DFT results

* bare TiN(100), reaction SiMe3(NEt2) → SiMe3* + NEt2* (SiMe3(NEt2) = (diethylamino)trimethylsilane), 1.16 nm² cell: r²SCAN+rVV10 Bader charge of the reacting Ti atom at the transition state 1.91 e, Bader charge of the reacting Si atom at the transition state 2.90 e
* W(C2H5)F4 adsorbed on W(110): optB88-vdW//rev-vdW-DF2 (remark: the same calculation in rev-vdW-DF2 missed its lab check; some starts fell apart, so it may be short-lived) formation energy (against W(s), CH4(g), HF(g) and H2(g)) -3.28 eV
* dissociative (e,2e) reaction of gas-phase TiO yielding Ti⁺ and atomic O: PBE0-D3(BJ)//ωB97X-D3(BJ) (remark: not checked against measurements) thermochemical threshold energy at 0 K 13.34 eV
* 3C-SiC [F-43m], interstitial Mg: DD-RSH-CAM distance from the Mg atom to its nearest neighbour, C (charge +2) 1.94 Å
* low-density amorphous structure of InGaZnO4 at 4.75 grams per cubic centimetre, O atom (bonded to 2 In and 1 Ga at 1.85 to 2.12 Å), pristine, quenched model 3: DFT (r2SCAN) (remark: such values missed their lab check; a learned potential made the glass) quadrupole coupling C_Q of ¹⁷O 4.84 MHz, field-gradient asymmetry η 0.47
* amorphous In2O3, O atom (neighbours In at 2.03 Å (which has 5 O), In at 2.19 Å (6 O), In at 2.21 Å (6 O), In at 2.22 Å (5 O); 2.58 Å from the defect) at an O vacancy (charge +2; the missing O was bonded to 4 In; nearest metals In at 1.9 Å, In at 2.3 Å, In at 2.6 Å, In at 2.8 Å and In at 3.0 Å): LAK ΔSCF on r²SCAN geometries (remark: not checked against measurements; a learned potential made the glass; without the cell's charged background, about 0.2 eV higher per unit of positive charge) core-level O 1s binding-energy shift (relative to its element's mean in the defect-free film) 0.85 eV
* In-Ga-Zn oxide (amorphous, 1:3:2 metal atomic ratio), Zn atom (bonded to 4 O; to 5 O without the defect; 1.72 Å from the defect) at an O vacancy (charge +2; the missing O was bonded to 1 In, 1 Ga and 1 Zn; nearest metals Zn at 1.7 Å, Ga at 2.0 Å, In at 2.3 Å, Ga at 2.6 Å and Ga at 2.8 Å): HSE06 on r²SCAN geometries (remark: such values missed their lab check; a learned potential made the glass) quadrupole coupling C_Q of ⁶⁷Zn -18.4 MHz
* macedonite (lead(II) titanate), Pb-site Ge: hybrid DFT (HSE06) distance from the Ge atom to its nearest neighbour, O (charge +2) 1.78 Å, displacement of the Ge atom from the lattice site (charge +2) 1.36 Å, distance from the Ge atom to its nearest neighbour, O (charge 0) 2.09 Å, displacement of the Ge atom from the lattice site (charge 0) 0.47 Å